Crystal; Case; Method; Remark; ΔRA relative to the clean boundary [fΩ m²]; Area-specific resistance [fΩ m²]; R̄ [%]; Landauer conductance divided by cross-sectional area [×10¹⁵ S/m²]
Cu at the (20-21)[1-210] symmetric tilt grain boundary in hcp Ru; substituting for Ru, 1.39 solute atoms per nm²; LAK + Landauer transport; "the same calculation in r2SCAN missed its lab check on pure metals' clean boundaries; may not be converged"; 0.066; 0.532; 44.5; 0.8362
W at the Σ3 (112) coherent twin (symmetric tilt about [1-10]) in bcc Mo; replacing Mo, 8.22 solute atoms per nm²; r2SCAN + Landauer transport; "this method missed its lab check on pure metals' clean boundaries; the solute hardly binds there; the solute's site lies off the boundary plane; may not be converged"; 0.048; 0.708; 45.9; 0.6480